Calculated properties

formula	symmetry	experimental value	theory	result
defect chalcopyrite In2CdTe4	-	smallest direct gap 1.25 eV (293 K, unpolarized, optical absorption)	SCAN	calculated minimum direct band gap 1.16 eV
MnBr2	P-3m1	formation enthalpy -91 kcal/mol (298 K)	SCAN	formation energy per atom -1.15 eV per atom